Calculated properties

4H-SiC (P63mc) with Mn on 6.25% of the C sites (3.0×10²¹ cm⁻³), periodic array of neutral dopants, site beside 4 Si (hexagonal), at the undoped r2SCAN lattice, site symmetry m, no spin-orbit coupling / r2SCAN (remark: not checked against measurements; another form is close in energy, and other methods may prefer it) / computed mean energy of the fourth-lowest minority-spin impurity band in the gap (above the valence band edge): 1.74 eV / computed bottom of the fourth-lowest minority-spin impurity band in the gap (above the valence band edge): 1.38 eV / computed top of the fourth-lowest minority-spin impurity band in the gap (above the valence band edge): 1.94 eV / filling of the fourth-lowest minority-spin impurity band in the gap: 100 % / share on Mn of the fourth-lowest minority-spin impurity band in the gap: 75 % / share on Mn's neighbors of the fourth-lowest minority-spin impurity band in the gap: 9.0 %
P-4m2 InAlP<sub>2</sub> doped with 1.4×10²¹ cm⁻³ C (12.5% of the Al sites), ordered alloy host, neutral dopants in a periodic supercell, lattice fixed at undoped r2SCAN values, C<sub>s</sub> site, without spin-orbit coupling / TASK on r2SCAN geometries (remark: not checked against measurements; another form is close in energy, and other methods may prefer it; the valence band edge is ill-defined) / computed mean energy of the fourth-lowest minority-spin impurity band in the gap (above the valence band edge): 2.72 eV / computed bottom of the fourth-lowest minority-spin impurity band in the gap (above the valence band edge): 2.20 eV / computed top of the fourth-lowest minority-spin impurity band in the gap (above the valence band edge): 3.00 eV / filling of the fourth-lowest minority-spin impurity band in the gap: 0.0 % / share on C of the fourth-lowest minority-spin impurity band in the gap: 6.0 % / share on C's neighbors of the fourth-lowest minority-spin impurity band in the gap: 21 %